DFT results

When the gas-phase dissociative electron attachment e⁻ + GaMe3(NCMe) → GaMe2(NCMe) + CH3⁻ (NCMe: acetonitrile) is calculated with B2GP-PLYP-D3(BJ)//ωB97X-D3(BJ) (remark: not checked against measurements), the thermodynamic threshold energy at 0 K is 3.33 eV.

When the gas-phase dissociative electron attachment e⁻ + In(SiMe3)Cl2 → InCl2 + SiMe3⁻ is calculated with PBE0-D3(BJ)//ωB97X-D3(BJ) (remark: not checked against measurements), the thermodynamic threshold energy at 0 K is 2.04 eV.

We ran PBE0-D3(BJ)//ωB97X-D3(BJ) on electron-attachment-induced NC4H8 loss from gas-phase TaCl4(NC4H8) giving TaCl4⁻ (ligand: pyrrolidino) (remark: not checked against measurements; a ground state's spin is unsure) and found that its thermodynamic threshold energy at 0 K is 1.46 eV.

When the gas-phase electron-impact dissociative ionization ZrHF3 + e⁻ → H⁺ + ZrF3 + 2e⁻ is calculated with ωB97M-V//ωB97X-D3(BJ) (remark: not checked against measurements), the thermodynamic threshold energy at 0 K is 16.61 eV.

When the gas-phase electron-impact dissociative ionization e + CH3CHF2 → CH3CHF⁺ + F + 2e (parent molecule: 1,1-difluoroethane) is calculated with r2SCAN-D4//ωB97X-D3(BJ), the thermodynamic threshold energy at 0 K is 12.96 eV.

We ran B2GP-PLYP-D3(BJ)//ωB97X-D3(BJ) on the gas-phase dissociative ionization e⁻ + Mo(EtCp)(CO) → Mo(EtCp)⁺ (rearranged) + CO + 2 e⁻ (remark: not checked against measurements; spin-contaminated) and found that its thermodynamic threshold energy at 0 K is 8.01 eV.

When the gas-phase dissociative electron attachment e⁻ + SiCl(OMe) → Si(OMe) + Cl⁻ is calculated with PBE0-D3(BJ)//ωB97X-D3(BJ) (remark: not checked against measurements), the thermodynamic threshold energy at 0 K is 1.08 eV.

When electron-attachment-induced CO loss from gas-phase Cr(CO)4 giving Cr(CO)3⁻ is calculated with ωB97M-V//ωB97X-D3(BJ) (remark: not checked against measurements; the double hybrid and the other functionals disagree; a ground state's spin is unsure), the thermodynamic threshold energy at 0 K is 0.15 eV.

When the RuHF⁻ + H dissociation channel of electron attachment to an isolated RuH2F molecule is calculated with PBE0-D3(BJ)//ωB97X-D3(BJ) (remark: not checked against measurements; a species has a lower, rearranged form), the thermodynamic threshold energy at 0 K is 0.51 eV.

When the electron-induced dipolar dissociation of gaseous LaCl2I into I⁻ and LaCl2⁺ is calculated with B2GP-PLYP-D3(BJ)//ωB97X-D3(BJ) (remark: not checked against measurements), the thermodynamic threshold energy at 0 K is 6.96 eV.

We ran ωB97M-V//ωB97X-D3(BJ) on the gas-phase dissociative electron attachment e⁻ + Hacnac → acnac + H⁻ (parent molecule: 4-methylamino-3-penten-2-one, acnac: the neutral radical of the 4-methylamino-3-penten-2-onato ligand) (remark: not checked against measurements) and found that its thermodynamic threshold energy at 0 K is 3.31 eV.

When the electron-induced dipolar dissociation of gaseous SiF(NH2)3 into F⁻ and Si(NH2)3⁺ is calculated with CCSD(T)//ωB97X-D3(BJ) (remark: not checked against measurements), the thermodynamic threshold energy at 0 K is 9.10 eV.

When e + Rh(OAc) → Rh+ + OAc- + e (ion-pair production, gas phase) is calculated with B2GP-PLYP-D3(BJ)//ωB97X-D3(BJ) (remark: not checked against measurements; an atom's spin-orbit lowering may be too small), the thermodynamic threshold energy at 0 K is 7.78 eV.

When the electron-induced ion-pair dissociation of gaseous As(SiH3)3 into SiH3⁺ and As(SiH3)2⁻ is calculated with B2GP-PLYP-D3(BJ)//ωB97X-D3(BJ) (remark: not checked against measurements), the thermodynamic threshold energy at 0 K is 8.79 eV.

We ran B2GP-PLYP-D3(BJ)//ωB97X-D3(BJ) on the gas-phase dissociative ionization e⁻ + PH2(NHtBu) → PH2 + NHtBu⁺ (rearranged) + 2 e⁻ (remark: not checked against measurements) and found that its thermodynamic threshold energy at 0 K is 7.93 eV.

We ran CCSD(T)//ωB97X-D3(BJ) on the appearance of Zr⁺ from gas-phase ZrBr under electron impact (co-products: Br + 2 e⁻) (remark: not checked against measurements; includes a large, rough spin-orbit shift; a ground state's spin is unsure; an atom's spin-orbit lowering may be too small) and found that its thermodynamic threshold energy at 0 K is 10.45 eV.

When the gas-phase dissociative electron attachment e⁻ + MoCp(CO)3 → Mo(CO)3 + Cp⁻ is calculated with PBE0-D3(BJ)//ωB97X-D3(BJ) (remark: not checked against measurements), the thermodynamic threshold energy at 0 K is 2.09 eV.

We ran ωB97M-V//ωB97X-D3(BJ) on the gas-phase dissociative electron attachment e⁻ + Ir(acac)(C4H6) → Ir(C4H6)⁻ + acac (acac: acetylacetonato, ligand: butadiene) (remark: not checked against measurements) and found that its thermodynamic threshold energy at 0 K is 4.13 eV.

We ran CCSD(T)//ωB97X-D3(BJ) on the gas-phase ion-pair formation e⁻ + SiH2(NCMe) → SiH(NCMe)⁺ + H⁻ + e⁻ (NCMe: acetonitrile) (remark: not checked against measurements) and found that its thermodynamic threshold energy at 0 K is 8.61 eV.

When the electron-attachment-induced cleavage of vapor-phase CF4 into neutral CF3 and the atomic fluorine anion is calculated with CCSD(T)//ωB97X-D3(BJ) (remark: not checked against measurements), the thermodynamic threshold energy at 0 K is 2.22 eV.

When the gas-phase dissociative ionization e⁻ + CrOCl2 → CrOCl + Cl⁺ + 2 e⁻ is calculated with B2GP-PLYP-D3(BJ)//ωB97X-D3(BJ) (remark: not checked against measurements; spin-contaminated), the thermodynamic threshold energy at 0 K is 16.88 eV.

We ran B2GP-PLYP-D3(BJ)//ωB97X-D3(BJ) on the gas-phase dissociative ionization e⁻ + WCp(CO)2(NO) → WCp(CO)2⁺ + NO + 2 e⁻ (remark: not checked against measurements; a ground state's spin is unsure; spin-contaminated) and found that its thermodynamic threshold energy at 0 K is 11.51 eV.

We ran B2GP-PLYP-D3(BJ)//ωB97X-D3(BJ) on the electron-attachment-induced cleavage of vapor-phase SiCl2(NH3) into neutral SiCl(NH3) and the atomic chlorine anion (remark: not checked against measurements) and found that its thermodynamic threshold energy at 0 K is 0.89 eV.

When the gas-phase dissociative ionization e⁻ + MoMe(CO)3 → Mo(CO)3⁺ + CH3 + 2 e⁻ is calculated with B2GP-PLYP-D3(BJ)//ωB97X-D3(BJ) (remark: not checked against measurements), the thermodynamic threshold energy at 0 K is 9.78 eV.

When the gas-phase dissociative electron attachment e⁻ + V(NMe2) → V⁻ + NMe2 is calculated with r2SCAN-D4//ωB97X-D3(BJ) (remark: not checked against measurements), the thermodynamic threshold energy at 0 K is 2.58 eV.

We ran ωB97M-V//ωB97X-D3(BJ) on the dissociative (e,2e) ionization of gas-phase Rh(PF3)3 to PF3⁺ and neutral Rh(PF3)2 (remark: not checked against measurements) and found that its thermodynamic threshold energy at 0 K is 12.68 eV.

When the gas-phase dissociative electron attachment e⁻ + SeMe(SMe) → Se(SMe) + CH3⁻ is calculated with ωB97M-V//ωB97X-D3(BJ) (remark: not checked against measurements), the thermodynamic threshold energy at 0 K is 2.25 eV.

When the gas-phase dissociative ionization e⁻ + AlCpCl2 → AlCpCl⁺ + Cl + 2 e⁻ is calculated with CCSD(T)//ωB97X-D3(BJ) (remark: not checked against measurements), the thermodynamic threshold energy at 0 K is 10.72 eV.

When the gas-phase dissociative ionization e⁻ + TiMe3 → TiMe2⁺ + CH3 + 2 e⁻ is calculated with ωB97M-V//ωB97X-D3(BJ) (remark: not checked against measurements), the thermodynamic threshold energy at 0 K is 9.38 eV.

When the gas-phase dissociative ionization e⁻ + Si(vinyl)F → SiF⁺ + C2H3 + 2 e⁻ is calculated with ωB97M-V//ωB97X-D3(BJ) (remark: not checked against measurements), the thermodynamic threshold energy at 0 K is 10.88 eV.

We ran ωB97M-V//ωB97X-D3(BJ) on the gas-phase dissociative electron attachment e⁻ + RuCp(allyl)(CO) → Ru(allyl)(CO) + Cp⁻ (remark: not checked against measurements) and found that its thermodynamic threshold energy at 0 K is 2.50 eV.

When the gas-phase dissociative ionization e⁻ + Si(CH2Ph)F3 → SiF3⁺ + CH2Ph + 2 e⁻ is calculated with ωB97M-V//ωB97X-D3(BJ) (remark: not checked against measurements), the thermodynamic threshold energy at 0 K is 12.84 eV.